Computed values

Task: estimate the HSE06-D3(BJ)//r2SCAN+rVV10 result for the etch step (*NH)(*O)SiF2 + HCl(g) → (*O)SiClF2···*NH2 (HCl adding across the Si-N back bond; once the site has reacted with 1 HF) on amorphous Si2N2O with 1.7 NH2, 3.4 OH and 3.4 NH per nm² (at the Si that starts bonded to F at 1.58, F at 1.60, O at 1.62 and N at 1.68 Å, 1.18 nm² cell) (remark: one patch of a glass that a learned potential made; one site of one small amorphous model; the surface is metastable, as it has a lower form).
Answer: calculated energy gap E_g of the thin slab with its surface states prior to the reaction 5.14 eV, E_HOMO − E_vac of the slab before reaction -6.16 eV and E_LUMO − E_vac of the slab before reaction -1.03 eV

Q: What does scalar-relativistic r2SCAN give for a single gas-phase pair of neutral Mn and Br atoms (lowest electronic state found, positive if the Br end is positive)?
A: The permanent dipole moment (PDM) at R = 0.6 Å is 2.73 D, the permanent dipole moment (PDM) at R = 0.7 Å is 1.82 D, the permanent dipole moment (PDM) at R = 0.8 Å is -0.14 D, the permanent dipole moment (PDM) at R = 0.9 Å is 0.37 D, the permanent dipole moment (PDM) at R = 1 Å is 0.14 D and the permanent dipole moment (PDM) at R = 1.1 Å is 0.15 D.

Task: estimate the DD-RSH-CAM result for interstitial Li in ZrO2 (P42/nmc) (remark: a lower state may be missing; a further charge may be stable; this method missed its lab check).
Answer: highest stable charge q 1 e and lowest thermodynamically stable charge state 0.00 e

Task: estimate the optB88-vdW//rev-vdW-DF2 result for the surface reaction CH3(ads) + O(ads) → CH2(ads) + OH(ads) on Mo(110) (remark: the same calculation in rev-vdW-DF2 missed its lab check).
Answer: E_a relative to separately adsorbed reactants 1.45 eV

Task: estimate the HSE result for interstitial vanadium in diamond cubic Si (#227) (charge +2, 3 unpaired electrons).
Answer: V self-force constant (same in all directions) 10.2 eV/Å²

Task: estimate the transition-state theory on PBE0-D3(BJ) result for the gas-phase reaction GaH2(SMe) → GaH + MeSH (remark: not checked against measurements).
Answer: log10 k∞ (s⁻¹) at 200 °C -10.1, log10 k∞ (s⁻¹) at 300 °C -6.0 and log10 k∞ (s⁻¹) at 400 °C -3.1

Task: estimate the ωB97M-V//r2SCAN+rVV10 result for MeCHO adsorbed on amorphous SiO2 with 4.1 Si-CH3 per nm² (coverage 0.69 per nm², reacted: C3H7O (with CH3 from the surface, on Si)) (remark: not checked against measurements; one small patch, and a learned potential made the glass; other products may be lower).
Answer: E_ads for reactive adsorption from the gas phase (negative if exothermic) -1.97 eV

Q: What does B2GP-PLYP-D3(BJ)//ωB97X-D3(BJ) give for the gas-phase EI fragmentation pathway HfCl4(NH3) + e⁻ → HfCl3(NH3) + Cl⁺ + 2e⁻ (remark: not checked against measurements)?
A: The thermodynamic threshold energy at 0 K is 18.12 eV.